{"formula": "(112̄0) Cl2 H1 Rb3 surface", "sg": "P3̄m1", "case": "9.0 Å film", "xc": "r2SCAN meta-GGA", "VBM depth below vacuum [eV]": 3.92}
{"formula": "RuNi₂Cu₂Al₅ intermetallic", "sg": "Amm2", "xc": "HSE06 hybrid DFT", "calculated electronic band gap [eV]": 0.00}
{"formula": "In4 S2 Se3", "sg": "C2/m", "case": "Ge_In defect (next to 3 S and 3 Se), 1 in 12", "xc": "HSEsol", "DOS within ~0.4 eV of EF [states/eV per atom]": 0.180}
{"formula": "beryllium zinc selenide (BeZnSe₂)", "sg": "Pmn2₁", "case": "(110) face, 10.2 Å film", "xc": "GGA-PBEsol", "EA [eV]": 3.76}
{"formula": "Cl4 I2 K2 Mn1", "sg": "I4/mmm", "xc": "GGA-PBEsol", "magnetic moment [μB per atom]": 0.33}
{"formula": "PtTe", "sg": "R-3m", "case": "Sn substituting for Te, 1 in 14", "xc": "rev-vdW-DF2", "DOS within ~0.4 eV of EF [states/eV per atom]": 0.454}
{"formula": "GdV₆Sn₆ intermetallic", "sg": "P6/mmm", "case": "Bi_Sn defect (6-fold site), 1 in 18", "xc": "GGA-PBEsol", "DOS within ~0.4 eV of EF [states/eV per atom]": 0.674, "spin polarization near the Fermi level [%]": -6.42, "total spin magnetic moment of the cell [μ_B]": 20.69, "maximum site-projected spin moment [μ_B]": 7.039}
{"formula": "manganese palladium oxide (MnPdO₄)", "sg": "P2₁/c", "xc": "r2SCAN meta-GGA", "cell parameter a [Å]": 5.431, "cell parameter along the b axis [Å]": 4.363, "unit-cell edge length c [Å]": 5.413}
{"formula": "Y4ZnN3", "sg": "P63/mmc", "case": "neutral H interstitial, 48-atom cell", "xc": "r2SCAN meta-GGA", "DOS within ~0.4 eV of EF [states/eV per atom]": 0.375}
{"formula": "(100) Be1 Cd2 Se1 Te2 surface", "sg": "I4̄m2", "case": "4.2 Å film", "xc": "r2SCAN meta-GGA", "surface formation energy [J/m2]": 0.27}
{"formula": "Ni₂In₃ intermetallic", "sg": "P3̄m1", "case": "(112̄0) face, 8.7 Å film", "xc": "r2SCAN+rVV10", "DOS within ~0.2 eV of EF [states/eV per atom]": 0.456}
{"formula": "TiGeO4", "sg": "C2/m", "case": "(110) surface, 7.0 Å film", "xc": "HSE06 hybrid DFT", "avg. NN distance rNN [Å]": 1.823, "slab thickness between the outermost nuclei [Å]": 5.846, "shortest interatomic distance [Å]": 1.774}
{"formula": "calcium indium lead bromide (CaIn₂PbBr₆)", "sg": "R3", "case": "neutral V_In defect (site 2 of 2), 30-atom cell", "xc": "GGA-PBEsol", "total spin magnetic moment of the cell [μ_B]": 1, "maximum site-projected spin moment [μ_B]": 0.238}
{"formula": "β-quartz GeO₂", "xc": "r2SCAN meta-GGA", "calculated density [g/cm^3]": 3.527, "avg. NN distance rNN [Å]": 1.731, "cell parameter a [Å]": 5.373, "unit-cell edge length c [Å]": 5.910, "mean Ge–neighbor distance (4 nearest neighbors) [Å]": 1.731, "experiment": "GeO2 (α, tetragonal, P42/mnm): density = 6.239 g/cm³ (293 K)"}
{"formula": "Hf₆HgBi₂ intermetallic", "sg": "P6̄2m", "xc": "DFT-LDA", "DOS within ~0.4 eV of EF [states/eV per atom]": 0.586}
{"formula": "Ba2SbTe5", "sg": "I4mm", "case": "Sn substituting for Sb, 1 in 4", "xc": "GGA-PBEsol", "remark": "doubtful", "substitution energy [eV]": -0.30}